First-principles data

Formula; Space group; System; Method; Density of states within about 0.4 eV of the Fermi energy [states/eV per atom]
La3Al11; C2/m; Zn atom occupying an Al lattice site (12-fold site), 1 in 22; PBEsol; 0.348